Computed values

monoclinic Sr2LaYAg2Se6 (space group Cm), at the lattice parameters of Sr2YLuAg2Se6 by HSE -> calculated Eg (direct) 1.379 eV
Rb2ThBr2I4 (space group C2/m) by HSE -> calculated Eg (direct) 4.093 eV
Sr2ScSbO6 (space group C2/m) by evGW0@r2SCAN -> calculated Eg (direct) 6.669 eV
cubic CaSnF6 (space group Fm-3m), P = 4 GPa by HSE -> calculated Eg (direct) 8.400 eV
chalcopyrite AgGaS2 (space group I-42d), +1.5% uniaxial strain along [001], other dimensions held by HSE -> calculated Eg (direct) 2.182 eV, strain-induced change in total energy 1.187 meV atom⁻¹, σ (uniaxial, tension positive) 1.159 GPa; vs observed: unstrained AgGaS2 (chalcopyrite, I-42d): band gap = 2.55 eV
CuAu-ordered copper aluminum diselenide (space group P-4m2), +0.8% uniaxial strain parallel to [110] by OFR2 -> calculated Eg (direct) 1.196 eV; vs observed: unstrained CuAlSe2 (chalcopyrite, I-42d): band gap = 2.67 eV (298 K)
trigonal MgZn2SeTe2 (space group P3m1) by HSE12s -> calculated Eg (direct) 1.623 eV
hexagonal HfSiC2 (space group P63mc), P = 7.5 GPa by WC -> calculated Eg (direct) 0.960 eV
trigonal CaSn2S3 (space group P-3m1) by GGA-PBEsol -> calculated Eg (direct) 0.318 eV
rhombohedral CsYO2 (space group R-3m) by HSE -> calculated Eg (direct) 4.167 eV
rhombohedral Cd2In2O5 (space group R3m), at the lattice parameters of Zn2In2O5 by sX-LDA -> calculated Eg (direct) 1.873 eV
orthorhombic Ga6P5As (space group Pmm2) by LAK -> calculated Eg (direct) 2.161 eV